amorphous InGaZnO4 with a low mass density of 4.75 g cm⁻³, O atom (bonded to 2 In and 1 Ga; 3.26 Å from the defect) at an O vacancy holding one H (charge -1; as H on metal; the missing O was bonded to 3 In; nearest metals In at 1.6 Å, In at 1.9 Å, In at 2.1 Å, Zn at 3.0 Å and Zn at 3.3 Å)
functional: r²SCAN
remark: not checked against measurements; a learned potential made the glass; it may ionize in a larger cell; metals trap two of the electrons, and in HSE06 such forms are almost never as stable as charge +1; without the cell's charged background, about 0.2 eV higher per unit of positive charge; with the core hole its sign may differ
initial-state O 1s binding-energy shift (relative to its element's mean in the defect-free film): -0.89 eV
initial-state O 1s binding-energy shift (relative to the same atom without the defect): -0.25 eV